{"formula": "ZrPd₅Au₆", "sg": "Immm, no. 71", "xc": "DFT-r2SCAN", "states at the Fermi level per eV per atom of its element (Zr 4d)": 0.72, "states at the Fermi level per eV per atom of its element (Pd 4d)": 0.32, "states at the Fermi level per eV per atom of its element (Au 5d)": 0.12}
{"formula": "Ge₄Te₂SeS", "sg": "Fmm2, no. 42", "xc": "r2SCAN+rVV10", "states at the Fermi level per eV per atom of its element (Ge 4s)": 0.001, "states at the Fermi level per eV per atom of its element (Ge 4p)": 0.002, "states at the Fermi level per eV per atom of its element (Te 5s)": 0.00, "states at the Fermi level per eV per atom of its element (Te 5p)": 0.006, "states at the Fermi level per eV per atom of its element (Se 4p)": 0.001, "states at the Fermi level per eV per atom of its element (S 3p)": 0.001}
{"formula": "La₄Ce₃AcN₈", "sg": "R3̄m, no. 166", "xc": "DFT-r2SCAN", "states at the Fermi level per eV per atom of its element (N 2p)": 0.036}
{"formula": "BaGa4", "sg": "I4/mmm", "xc": "DFT-r2SCAN", "states at the Fermi level per eV per atom of its element (Ba 5d)": 0.18, "states at the Fermi level per eV per atom of its element (Ga 4s)": 0.040, "states at the Fermi level per eV per atom of its element (Ga 4p)": 0.21}
{"formula": "Eu₂P₃O₁₀", "sg": "Cm, no. 8", "xc": "DFT-r2SCAN", "states at the Fermi level per eV per atom of its element (Eu 5d)": 0.020, "states at the Fermi level per eV per atom of its element (Eu 4f)": 5.41, "states at the Fermi level per eV per atom of its element (P 3p)": 0.004, "states at the Fermi level per eV per atom of its element (O 2p)": 0.022}
{"formula": "La₆RhPt₅", "sg": "C2/m, no. 12", "xc": "DFT-r2SCAN", "states at the Fermi level per eV per atom of its element (La 5d)": 0.54, "states at the Fermi level per eV per atom of its element (La 4f)": 0.068, "states at the Fermi level per eV per atom of its element (Rh 4d)": 0.098, "states at the Fermi level per eV per atom of its element (Pt 5d)": 0.051}
{"formula": "TaNb2Ge", "sg": "I-4", "xc": "DFT-r2SCAN", "states at the Fermi level per eV per atom of its element (Ta 5d)": 0.65, "states at the Fermi level per eV per atom of its element (Nb 4d)": 0.81, "states at the Fermi level per eV per atom of its element (Ge 4s)": 0.014, "states at the Fermi level per eV per atom of its element (Ge 4p)": 0.11}
{"formula": "NbRhGa₂", "sg": "P4/mmm, no. 123", "xc": "DFT-r2SCAN", "states at the Fermi level per eV per atom of its element (Nb 4d)": 0.65, "states at the Fermi level per eV per atom of its element (Rh 4d)": 0.49, "states at the Fermi level per eV per atom of its element (Ga 4s)": 0.027, "states at the Fermi level per eV per atom of its element (Ga 4p)": 0.15}
{"formula": "SmFeB₄", "sg": "Pbam, no. 55", "xc": "DFT-r2SCAN", "states at the Fermi level per eV per atom of its element (Sm 5d)": 0.17, "states at the Fermi level per eV per atom of its element (Fe 3d)": 0.67, "states at the Fermi level per eV per atom of its element (B 2p)": 0.092}
{"formula": "Hf₂TaBi", "sg": "P4/mmm, no. 123", "xc": "DFT-r2SCAN", "states at the Fermi level per eV per atom of its element (Hf 5d)": 0.68, "states at the Fermi level per eV per atom of its element (Ta 5d)": 0.67, "states at the Fermi level per eV per atom of its element (Bi 6s)": 0.066, "states at the Fermi level per eV per atom of its element (Bi 6p)": 0.11}
{"formula": "ordered Ga₀.₂₅Al₀.₇₅", "sg": "Pmmm, no. 47", "xc": "DFT-r2SCAN", "states at the Fermi level per eV per atom of its element (Ga 4s)": 0.13, "states at the Fermi level per eV per atom of its element (Ga 4p)": 0.22, "states at the Fermi level per eV per atom of its element (Al 3p)": 0.23}
{"formula": "V3Al", "sg": "Pm-3n", "xc": "DFT-r2SCAN", "states at the Fermi level per eV per atom of its element (V 3d)": 1.01, "states at the Fermi level per eV per atom of its element (Al 3p)": 0.26}